compound  space group  case  theory  calculated band gap [eV]
ZrTiSe3Te  Cm  1.5 GPa  HSE06  0.00
Fe2Si (diiron silicide)  P-3m1  [0001] axis strained uniaxially by -1.6%  HSE12  0.00
SrMg2Hg6  Immm  same cell size and shape as SrMg2Zn6  HSE03  0.00
Al2TeSe  P-3m1  -  evGW0@r²SCAN  1.94
C22H15F2O6P  P1  -  rVV10  3.40
Pb2Zn3S5  R3m  3 GPa  HSE06  1.24
Ba2C2Br  C2/c  -  HSE06  0.00
Hg5ZnSe5Te  P3  +3% (0001) biaxial strain  r²SCAN50  2.38
NbWMo2Si2Ge6  Imm2  -  v2-sregTM  0.00
Eu2O2Se  P-3m1  same cell size and shape as Eu2O2S  PBEsol  0.00
ZrP12  Fm-3m  -  TM  0.00
In5Al2As3Sb4  R3m  -  vdW-DF-cx  0.00